With r²SCAN (Freysoldt), we obtain for threefold vacancy beside Ti in HfO2 at Δμ(O) = −3 eV a depth of the first electron of 1.84 eV, a correlation energy U of 0.376 eV and a binding energy of 0.436 eV.